Calculated properties

PET-OMat-S (machine-learned potential) predicts that anti-CdI2-type ditantalum carbide (under biaxial strain of +2% in the (0001) plane, other dimensions fixed) has an energy relative to the unstrained structure of 17.82 meV/atom and a ⟨σ∥⟩ (tension positive) of 9.803 GPa. PBEsol gives NbW6 in #69 (-1% strain applied along the [100] axis) an energy relative to the unstrained structure of 2.173 meV/atom and a uniaxial stress (+ tensile, − compressive) of -4.280 GPa. SevenNet-l3i5 (machine-learned potential) gives AgSnF6 in #2 (under biaxial strain of +3% in the (001) plane, other dimensions fixed) (remark: doubtful: it relaxed to a cell whose proportions differ from the given one's by over 8%) an energy relative to the unstrained structure of 1.638 meV/atom and a ⟨σ∥⟩ (tension positive) of 0.457 GPa. MACE-MPA-0 (machine-learned potential) gives YVAs2 in #123 (-1.5% isotropic strain within the (001) plane) an energy relative to the unstrained structure of 6.140 meV/atom and a ⟨σ∥⟩ (tension positive) of -3.256 GPa. GFN1-xTB (tight binding) gives Ti2CN in #166 (-3% isotropic strain within the (0001) plane) an energy relative to the unstrained structure of 25.09 meV/atom and a ⟨σ∥⟩ (tension positive) of -14.99 GPa. RPBE predicts that CsCaI2Br in #47 (-2% isotropic strain within the (001) plane) has an energy relative to the unstrained structure of 3.638 meV/atom and a ⟨σ∥⟩ (tension positive) of -0.612 GPa. CHGNet 0.3.0 (machine-learned potential) predicts that Fe2Co3PtNi2 in #47 (-3% isotropic strain within the (001) plane) has an energy relative to the unstrained structure of 5.534 meV/atom and a ⟨σ∥⟩ (tension positive) of -2.956 GPa. MACE-MPA-0 (machine-learned potential) predicts that ordered Ga0.5Al0.5As0.25Sb0.75 in #160 (under biaxial strain of -1.5% in the (0001) plane, other dimensions fixed) has an energy relative to the unstrained structure of 5.290 meV/atom and a ⟨σ∥⟩ (tension positive) of -2.062 GPa. PBE+D3(BJ) gives ordered In0.5Ga0.5S0.25Se0.75 in #156 (+1.5% isotropic strain within the (0001) plane) an energy relative to the unstrained structure of 3.010 meV/atom and a ⟨σ∥⟩ (tension positive) of 1.259 GPa. PET-OMAD-S (machine-learned potential) gives tetragonal titanium(II) hydride (+1.6% isotropic strain within the (001) plane) an energy relative to the unstrained structure of 1.055 meV/atom and a ⟨σ∥⟩ (tension positive) of 2.000 GPa. MACE-MPA-0 (machine-learned potential) predicts that CsMgF3 in Pm-3m (+3% uniaxial strain along [111], other dimensions held) has an energy relative to the unstrained structure of 4.789 meV/atom and a uniaxial stress (+ tensile, − compressive) of 3.269 GPa. MACE-MPA-0 (machine-learned potential) predicts that LaRh3Ga2 in #191 (under biaxial strain of +2% in the (0001) plane, other dimensions fixed) has an energy relative to the unstrained structure of 12.70 meV/atom and a ⟨σ∥⟩ (tension positive) of 5.388 GPa. PBEsol predicts that an atomically thin sheet of AsP (in-plane strain: +0.75%, biaxial) has an energy relative to the unstrained structure of 1.018 meV/atom and an average in-plane stress (tensile positive) of 0.582 N/m. PBEsol predicts that SnSiO4 in Cmmm (+0.8% biaxial strain in the (001) plane) has an energy relative to the unstrained structure of 1.472 meV/atom and a ⟨σ∥⟩ (tension positive) of 3.193 GPa. PBEsol+D3(BJ) predicts that ordered Li3OCl0.5Br0.5 in #123 (+2.4% strain applied along the [001] axis) has an energy relative to the unstrained structure of 1.864 meV/atom and a uniaxial stress (+ tensile, − compressive) of 2.128 GPa. MACE-MPA-0 (machine-learned potential) gives Y2TaNbO8 in C2 (-0.75% uniaxial strain along [001]) an energy relative to the unstrained structure of 0.509 meV/atom and a uniaxial stress (+ tensile, − compressive) of -1.710 GPa.